First-principles data

Al2PAs (P3m1) (+1% uniaxial strain along [11-20]) was studied in DFT (LDA), where its wavenumber of the lowest-lying optical phonon at the Brillouin zone centre (negative if imaginary) equals 48.90 cm-1, its mean electronic dielectric constant ε∞ equals 8.877 and its n∞ (orientational average) equals 2.979.